Calculated properties

Calculations on an Al-for-Sn substitution in a sheet of ordered Sn0.5Ge0.5S (25% Al doping) with PW91 yield a M_tot per cell of 1 μB and a maximum spin magnetic moment on a single atom of 0.137 μB.